First-principles data

According to r²SCAN, trigonal Mo₃TiCN₃ in P3m1 has a formation energy of -0.78 eV per atom.
According to r²SCAN, monoclinic ordered Zr₀.₅Ti₀.₅Nb₂N₃ in C2 (at a pressure of 9 GPa) has a cell parameter a of 5.439 Å, a b lattice parameter of 9.125 Å, a c-axis length of 5.331 Å, a volumetric mass density of 7.852 g/cc, an average nearest-neighbor distance of 2.138 Å and a d_min(Ti–first shell) of 2.104 Å.
According to PBEsol, triclinic ordered Si₀.₅Ge₀.₅O₂ in P1 has an effective mass of electrons of 0.60 m_0.
At the PBEsol level, tetragonal V₅B₂Si in I4/mcm (under biaxial strain of +0.8% in the (100) plane) shows a computed band-gap energy of 0.00 eV.
At the PBEsol+D3 level, rhombohedral ordered Ge₁.₅Si₁.₅N₄ in R3 (remark: doubtful: it includes the strain energy of another functional's geometry) shows a formation energy of -0.79 eV per atom.
At the MACE-MPA-0 (machine-learned potential) level, ZrV2N3 in C2/m shows a formation energy of -1.24 eV per atom.
According to PBEsol, Pb2FeN2 in I4/mmm (remark: not the ground state) has a net magnetic moment μ of 0.64 μ_B/atom.
According to PBEsol, Ti₂CGe MAX phase (uniaxial [0001] strain of -1.5%) has an avg. transverse strain ε_T of 0.413 %.